Computed values

r²SCAN+rVV10 predicts that the etch step (*CH2)SiF(CH3)2 + HCl(g) → *CH3 + SiClF(CH3)2(g) (HCl breaking the last Si-C back bond) on hydroxylated α-cristobalite SiO2(101) (4.9 OH/nm², single silanols) (supercell cross-section 1.63 nm²) has a highest occupied level of the slab (before the step, relative to vacuum) of -7.63 eV, a lowest unoccupied level of the slab (before the step, relative to vacuum) of -1.11 eV and a change in the cell's outward dipole (at the transition state, from the surface before the step) of -0.37 e Å.

r²SCAN+rVV10 predicts that the etch step (*GeH)(*Si)2Si(OH) + HF(g) + H2O(g) → (*GeH)(*Si)2SiF + H2O(g) + H2O(g) (HF replacing OH, with H2O as the proton's relay) on OH/H-terminated Si0.5Ge0.5(100) (OH on Si and H on Ge in each dimer, alternating sides of the row) (Si site with initial bond lengths Si–O 1.66 Å, Si–Si 2.35 and 2.36 Å, Si–Ge 2.47 Å, cleavage of the 1.66 Å bond, 1.22 nm² surface cell) (remark: its k-points omit Γ, so the gap may be too wide; one random arrangement of the alloy) has a highest occupied level of the slab (before the step, relative to vacuum) of -4.73 eV, a lowest unoccupied level of the slab (before the step, relative to vacuum) of -3.24 eV, a highest occupied level of the slab (after the step, with any gaseous product gone, relative to vacuum) of -4.99 eV and a lowest unoccupied level of the slab (after the step, with any gaseous product gone, relative to vacuum) of -3.50 eV.